Computed values

Crystal	System	Method	Remark	Lower bound on log₁₀(r_Mo,ox/r_SiO$_2$) for oxidized Mo at 150 °C	Lower bound on log₁₀(r_Mo,ox/r_SiO$_2$) for oxidized Mo at 250 °C	Lower bound on log₁₀(r_Mo,ox/r_SiO$_2$) for oxidized Mo at 350 °C	Upper end of the estimated range of log10 of the oxidized Mo to SiO$_2$ uptake rate ratio at 150 °C	Upper end of the estimated range of log10 of the oxidized Mo to SiO$_2$ uptake rate ratio at 250 °C	Upper end of the estimated range of log10 of the oxidized Mo to SiO$_2$ uptake rate ratio at 350 °C
Mo native oxide (a-MoO$_3$ model, OH density 4.1 nm⁻²) versus a-SiO$_2$ (OH density 4.1 nm⁻²)	initial uptake of Mo(C6H6)2 with no inhibitor, precursor at 10 Pa	transition-state theory on r2SCAN+rVV10 (no better than guessing on published processes)	this method missed its lab check on sticking probabilities; first steps on ideal surfaces, not a film's selectivity; one patch of a glass that a learned potential made; the limits are for a further step that takes 1 s or no time; the slab has a lower form; this approach missed its lab check on selectivity; uptake on SiO2 may be too low; uptake on oxidised Mo may be too high	4.4	4.4	4.4	7.3	9.4	10.7